Q: What does PBE0 give for a fluorine dopant on an oxygen site neighboring an aluminum dopant on a magnesium site in MgO?
A: The (2+/0) charge transition level above the VBM is 6.30 eV.

Task: estimate the r2SCAN with HSE06 band edges result for a hydrogen interstitial in CaC₂O₄ [Pmna, #53] (defect formation energy minimized over growth conditions).
Answer: defect formation energy at the valence band maximum (q = +1) -1.27 eV, defect formation energy at the valence band maximum (q = 0) 1.86 eV and defect formation energy at the valence band maximum (q = -1) 5.17 eV